DFT results

Ca2Ag2Al in Immm by DFT (r2SCAN) -> optical reflectivity R at 450 nm 68 %, optical reflectivity R at 550 nm 74 %, optical reflectivity R at 633 nm 74 %, optical reflectivity R at 650 nm 74 %